Calculated properties

one-shot HSE06 on r2SCAN+rVV10 orbitals and geometries gives a polar o-phase (Pca21) Hf0.5Zr0.5O2 (100) film with 6 layers of metal ions and vacuum on both sides (polar axis c, Hf and Zr in alternate planes, with 1 H2O taken up on each face per 26 Å² cell) (remark: not checked against measurements; sensitive to the arrangement of H; the k-mesh can miss a band edge) an electron affinity (EA) based on the bulk conduction band edge, on the face with positive polarisation charge of 2.13 eV and an electron affinity from the bulk CBM at the negative polar surface of 2.34 eV. r2SCAN+rVV10 gives a free-standing (011) film of 5 cation layers cut from polar orthorhombic (Pmn21) HfO2 (indexed on a 3.4 × 5.1 × 3.8 Å cell, 1×2 cell, with 1 × (O²⁻ added on the positive face and O²⁻ taken off on the negative face) per 87 Å² cell) (remark: not checked against measurements; it may have no barrier to the lower form; only metastable; the k-mesh can miss a band edge) an electron affinity (EA) based on the bulk conduction band edge, on the face with positive polarisation charge of 3.01 eV and an electron affinity from the bulk CBM at the negative polar surface of 3.55 eV. one-shot HSE06 on r2SCAN+rVV10 orbitals and geometries predicts that a free-standing (210)-cut slab of Pbca TiO2 (brookite) containing 2 layers of metal atoms (indexed on a 9.2 × 5.4 × 5.1 Å cell, bare) (remark: not checked against measurements; one-shot gaps come out too wide in this compound; the k-mesh can miss a band edge) has an E_vac − E_CBM averaged over both faces of 3.63 eV and a theoretical band gap E_g (counting any surface states) of 4.92 eV. one-shot HSE06 on r2SCAN+rVV10 orbitals and geometries predicts that a free-standing (201) slab of antipolar orthorhombic (Pbca) ZrO2 with 8 cation layers (indexed on a 10.1 × 5.3 × 5.1 Å cell, bare) (remark: not checked against measurements; the k-mesh can miss a band edge) has an electron affinity (EA) based on the bulk conduction band edge, averaged over the top and bottom surfaces of 1.59 eV. r2SCAN+rVV10 predicts that a free-standing (11-20) film of 6 cation layers cut from α (corundum, R-3c) Al2O3 (indexed on a 4.8 × 4.8 × 13.0 Å cell, with 2 NH3 taken up on each face per 36 Å² cell) (remark: not checked against measurements; the lowest empty level may be a vacuum state; sensitive to the arrangement of H; the k-mesh can miss a band edge) has an E_vac − E_CBM averaged over both faces of 0.57 eV and a theoretical band gap E_g (counting any surface states) of 4.38 eV. HSE06 on r2SCAN+rVV10 geometries predicts that a (0001) slab in vacuum with 4 cation layers cleaved from bulk wurtzite AlN (space group P6_3mc) (2×2 cell, with 3 × (F⁻ added on the positive face and H⁺ added on the negative face) per 33 Å² cell) (remark: not checked against measurements; sensitive to the arrangement of H; the k-mesh can miss a band edge) has an electron affinity (EA) based on the bulk conduction band edge, on the face with positive polarisation charge of 4.35 eV and an electron affinity from the bulk CBM at the negative polar surface of -0.67 eV.